DFT results

Task: estimate the PBE0 result for BaCu2GeSe4 (space group I222) ((001) plane strained biaxially by +0.75%).
Answer: elastic strain energy 0.617 meV atom⁻¹ and mean in-plane stress σ_∥ (positive = tensile) 0.500 GPa